First-principles data

r2SCAN+rVV10 predicts that PS2F (Pnna, No. 52) (at T = 300 K) has a median free path (heat carriers) of 6.2 nm, a median speed (heat carriers) of 3.2 km/s and a median lifetime (heat carriers) of 1.9 ps.
r2SCAN and r2SCAN+rVV10 gives SnGeS2 (Pmn2_1, No. 31) a highest polar longitudinal frequency of 331 cm-1.